First-principles data

According to r2SCAN+U, MnFeO(BO3) in Pnma, No. 62 has a mean spins with what they induce (Mn) of 5 μB and a mean spins with what they induce (Fe) of 5 μB. At the DFT-r2SCAN level, KNbO(P2O7) in P21/c, No. 14 shows an energy above hull of 8 meV/atom, a cohesive energy of 5.65 eV/atom and a density of 2.97 g/cm³.